## GaMe2Cl adsorbed on bare Cu(111), coverage 1.14 per nm², reacted: split into GaC2H6 (on Cu) and Cl (on Cu), 1 Ga-Cl bond opened
rev-vdW-DF2 results
length of the shortest adsorbate-to-surface Ga-Cu bond: 2.58 Å